Calculated properties

scalar-relativistic r2SCAN predicts that a neutral O atom interacting with a neutral Au atom in vacuum (lowest-energy spin-unrestricted solution found) has a number of excess majority-spin electrons at a distance of 0.5 Å of 1, a number of excess majority-spin electrons at a distance of 0.6 Å of 1, a number of excess majority-spin electrons at a distance of 0.7 Å of 1, a number of excess majority-spin electrons at a distance of 0.8 Å of 1, a number of excess majority-spin electrons at a distance of 0.9 Å of 1 and a number of excess majority-spin electrons at a distance of 1 Å of 1.

scalar-relativistic r2SCAN gives a neutral Kr atom interacting with a neutral Ag atom in vacuum (lowest-energy spin-unrestricted solution found) a number of excess majority-spin electrons at a distance of 1.4 Å of 1, a number of excess majority-spin electrons at a distance of 1.5 Å of 1, a number of excess majority-spin electrons at a distance of 1.6 Å of 1, a number of excess majority-spin electrons at a distance of 1.8 Å of 1, a number of excess majority-spin electrons at a distance of 2 Å of 1 and a number of excess majority-spin electrons at a distance of 2.2 Å of 1.

scalar-relativistic Hartree-Fock predicts that a neutral Mo atom interacting with a neutral Ir atom in vacuum (lowest-energy spin-unrestricted solution found) (remark: unlike r2SCAN's) has a number of excess majority-spin electrons at a distance of 0.35 Å of 3, a number of excess majority-spin electrons at a distance of 0.4 Å of 3 and a number of excess majority-spin electrons at a distance of 0.45 Å of 5.

scalar-relativistic r2SCAN gives a neutral Mo atom interacting with a neutral Pd atom in vacuum (lowest-energy spin-unrestricted solution found) (remark: spin-contaminated, so the true ground state's may differ) a number of excess majority-spin electrons at a distance of 0.45 Å of 2, a number of excess majority-spin electrons at a distance of 0.6 Å of 4, a number of excess majority-spin electrons at a distance of 2 Å of 4 and a number of excess majority-spin electrons at a distance of 2.2 Å of 4.

scalar-relativistic r2SCAN predicts that a neutral Cr atom interacting with a neutral Pb atom in vacuum (lowest-energy spin-unrestricted solution found) has a number of excess majority-spin electrons at a distance of 0.8 Å of 0.00 and a number of excess majority-spin electrons at a distance of 0.9 Å of 0.00.

scalar-relativistic r2SCAN predicts that a neutral S atom interacting with a neutral Os atom in vacuum (lowest-energy spin-unrestricted solution found) has a number of excess majority-spin electrons at a distance of 1.3 Å of 0.00, a number of excess majority-spin electrons at a distance of 1.4 Å of 0.00, a number of excess majority-spin electrons at a distance of 1.5 Å of 0.00, a number of excess majority-spin electrons at a distance of 1.6 Å of 0.00, a number of excess majority-spin electrons at a distance of 1.8 Å of 2 and a number of excess majority-spin electrons at a distance of 2 Å of 4.

scalar-relativistic Hartree-Fock predicts that an isolated pair of neutral Ni atoms (lowest electronic state found, spin-unrestricted) (remark: unlike r2SCAN's) has a number of excess majority-spin electrons at a distance of 1.5 Å of 4, a number of excess majority-spin electrons at a distance of 1.6 Å of 4, a number of excess majority-spin electrons at a distance of 1.8 Å of 4 and a number of excess majority-spin electrons at a distance of 2 Å of 4.

scalar-relativistic r2SCAN predicts that a neutral Sr atom interacting with a neutral Nb atom in vacuum (lowest-energy spin-unrestricted solution found) (remark: spin-contaminated, so the true ground state's may differ) has a number of excess majority-spin electrons at a distance of 2.2 Å of 5, a number of excess majority-spin electrons at a distance of 2.4 Å of 5 and a number of excess majority-spin electrons at a distance of 2.6 Å of 5.